Compound & Space group & Case & Functional & Remark & Result \\
\hline
Si & - & substitutional Gd, defect charge +1, Gd in a relaxed off-site position, scattering by free carriers excluded & HSE06 (partly with r2SCAN force constants) + T-matrix and Boltzmann transport & the same calculation in r2SCAN missed its lab check on dopants that give free carriers; from a small supercell, whose images affect the defect strongly & lattice thermal conductivity at 300 K (1e17 defects/cm³) 171 W/(m K); lattice thermal conductivity at 300 K (1e18 defects/cm³) 157 W/(m K); lattice thermal conductivity at 300 K (1e19 defects/cm³) 112 W/(m K); lattice thermal conductivity at 300 K (1e20 defects/cm³) 46.3 W/(m K) \\
a single Ru adatom on Cu(100) with Ir in a quarter of its top layer & - & - & RPBE & not checked against measurements; the adatom is metastable, as it's lower once it enters or rearranges the surface; the added element's arrangement is assumed & hopping diffusion barrier in the easiest direction 1.093 eV; barrier for exchange with a surface atom 0.374 eV \\
α-cristobalite SiO2(101) with 4.9 single silanols per nm² & - & 1.63 nm² cell & r2SCAN+rVV10 & - & highest occupied level of the slab (relative to vacuum) -8.31 eV; lowest unoccupied level of the slab (relative to vacuum) -1.59 eV \\
4H-SiC (11$\bar{2}$0) surface with the remaining sites H-covered & - & reaction SiCl4(g) → SiCl3* + Cl* (dissociative adsorption; SiCl3 goes to the C atom and Cl to the Si atom) at two bonded surface atoms (bare Si and bare C), in-plane supercell area 1.07 nm² & transition-state theory on r2SCAN+rVV10 & this method missed its lab check on barriers & log10 of the rate of crossing the barrier in s⁻¹ (from the gas at 1 Torr, per free site, 1100 °C) 1.0; log10 of the rate of crossing the barrier in s⁻¹ (from the gas at 1 Torr, per free site, 1350 °C) 1.1; log10 of the rate of crossing the barrier in s⁻¹ (from the gas at 1 Torr, per free site, 1600 °C) 1.2; log10 of the rate constant of crossing the barrier in s⁻¹ (from the adsorbed state, 1100 °C) 9.8; log10 of the rate constant of crossing the barrier in s⁻¹ (from the adsorbed state, 1350 °C) 10.1 \\
pristine Mo(110) & - & reaction Mo(PhEt)2 → C16H19Mo* + H* (by C-H scission; Mo(PhEt)2 = bis(ethylbenzene)molybdenum) at a full inhibitor layer of acetylacetone (enol) (bound by Hacac → C5H7O2* + ½ H2; 3.3 per nm²), lateral cell area 1.54 nm², under 10 Pa of gas & transition-state theory on optB88-vdW//r2SCAN+rVV10 & not checked against measurements; assumes that the H is carried off; with estimated vibrations & log10 of the net rate per site in s⁻¹, ignoring competing reactions (150 °C) -17.2; log10 of the net rate per site in s⁻¹, ignoring competing reactions (250 °C) -14.4; log10 of the net rate per site in s⁻¹, ignoring competing reactions (350 °C) -12.4 \\
acetylacetone (enol) adsorbed on hydroxylated monoclinic ZrO2(-111), with 4.5 bridging OH per nm² & - & coverage 0.75 × 10¹⁴ cm⁻², molecular state & r2SCAN+rVV10 & at best metastable, as a reacted form is lower in r2SCAN+rVV10; a bond of the surface opens & deformation energy of the surface 1.59 eV; deformation energy of the adsorbate 1.86 eV; interaction energy of the deformed adsorbate and surface -4.74 eV; nonlocal dispersion term of the adsorption energy -0.51 eV \\
[Pt(OH)$_{4}$(H$_{2}$O)$_{2}$] in water & - & oct., spin mult. 1 & ωB97M-V/SMD//B3LYP-D4 with no outer waters & - & HOMO energy -9.927 eV; LUMO energy (may be a diffuse state) 0.267 eV; continuum solvation energy -150.3 kJ/mol; dipole moment 5.08 D \\
low-density a-InGaZnO$_{4}$ model with ρ = 5.24 g·cm⁻³ & - & In atom (bonded to 6 O; 2.71 Å from the defect) at interstitial H (charge +1; as a hydroxyl; nearest metals Zn at 2.4 Å, Zn at 2.4 Å, In at 2.7 Å, In at 2.7 Å and In at 2.7 Å) & r2SCAN & such values missed their lab check, which had only other elements; a learned potential made the glass & quadrupole coupling C_Q of ¹¹⁵In -109 MHz; field-gradient asymmetry η 0.77 \\
InP & F$\bar{4}$3m, cubic & ordered alloy formed by replacing 1 out of every 8 P atoms with S, electrically neutral F$\bar{4}$3m cell of In$_{8}$P$_{7}$S, shear loading along [11$\bar{2}$] on (111), fully relaxed apart from the imposed shear & PBEsol & not checked against measurements; another distortion may set in much earlier; earlier instabilities weren't tested & ideal shear strength (first peak of the true stress) 2.44 GPa; engineering shear strain at the peak stress 35 %; change in the ideal shear strength from the pure host's -38.7 % \\
interstitially incorporated Li in amorphous Zr$_{2}$Al$_{2}$O$_{7}$ & - & ground-state site in each structural model, averaged over models & PBEsol on r2SCAN geometries & not checked against measurements; a learned potential made the glass; charge or spin leaves the guest in some cells & transition level above valence band (+1/0) 3.27 eV \\
aqueous cleavage of the Hf-O bond of Hf(OH)3-OAl(OH)2(H2O) (a cluster model of doped or mixed HfO2) by F⁻ & - & 3 added explicit waters, c(etchant) = 1 mol/L, via initial addition of the new group to the metal & ωB97M-V/SMD//B3LYP-D4 & this method missed its lab check; includes the metal's uptake of water; the metal may hold too few waters; forms with a further bridge, which can be much lower, were left out & Gibbs energy of the reactant complex relative to the separated reactants (25 °C) -70.0 kJ/mol; Gibbs energy of the first transition state relative to the separated reactants (Hf-F forms, 25 °C) -31.4 kJ/mol; Gibbs energy of the intermediate relative to the separated reactants (with the bond whole and a new group other than water on the metal, 25 °C) -100.1 kJ/mol; Gibbs energy of the second transition state relative to the separated reactants (Hf-O breaks, 25 °C) -43.1 kJ/mol; Gibbs energy of the product complex relative to the separated reactants (25 °C) -88.0 kJ/mol \\
Si:Hf$_{0.5}$Zr$_{0.5}$O$_{2}$, monoclinic P21/c, with Si on 3.12% of cation sites and uncompensated V_O on 3.12% of O sites & - & no applied stress, one SQS realization with cell contents Zr$_{16}$Hf$_{15}$SiO$_{62}$ & HSE06 & not checked against measurements & calculated band gap (counting any defect levels) 1.54 eV \\
wurtzite GaN & P63mc & interstitial F, net spin 1 μB at charge 0 and 0 μB at charge -1 & HISS & one charge is never the lowest (negative U); such values missed their lab check & vertical emission energy if radiative (electron capture at charge 0) 0.87 eV; vertical photoionization energy (hole release from charge 0) 3.19 eV \\
the gas-phase dissociative electron attachment e⁻ + SbHF → SbF + H⁻ & - & - & r2SCAN-D4//ωB97X-D3(BJ) & not checked against measurements & thermochemical threshold energy at 0 K 1.85 eV \\
amorphous mixed oxide of indium, gallium and zinc in the atomic proportions 2:2:1 & - & O atom (bonded to 1 In, 2 Ga and 1 Zn at 1.89 to 2.45 Å), quenched structure 4, no defects & r2SCAN with semicore states & such values missed their lab check; a learned potential made the glass & quadrupole coupling C_Q of ¹⁷O 3.67 MHz \\
amorphous mixed oxide of indium, gallium and zinc in the atomic proportions 3:1:1 & - & O atom (neighbours In at 2.11 Å (which has 6 O), In at 2.13 Å (6 O), In at 2.19 Å (6 O), In at 2.37 Å (6 O)), quenched structure 3, no defects & r2SCAN ΔSCF & not checked against measurements; a learned potential made the glass & core-level O 1s binding-energy shift (relative to its element's mean in the defect-free film) -0.22 eV \\